First-principles data

Formula & Case & Method & Remark & d(Ti–Cl) at the transition state for the bond being cleaved [angstrom] & Magnitude of the imaginary frequency at the transition state in the rigid-slab approximation [cm^-1] & Bader charge on the adsorbate in the transition state (net) [e] & Zero-point energy correction to the forward activation energy [eV] \\
\hline
reaction Ti(N(CH3)2)2Cl2* → Ti(N(CH3)2)2Cl* + Cl* on Al-terminated γ-TiAl(110) precovered with 5.8 C2H5 per nm² & surface cell area 1.37 nm² & rev-vdW-DF2 & the barrier may be too high, as the path starts above the reactants' lowest state; the surface itself rearranges; the program warned about an electronic state; the layer rearranges into a higher form than its reference, and a lower one may exist; may include a further rebuilding of the surface & 3.35 & 33 & -0.26 & 0.02 \\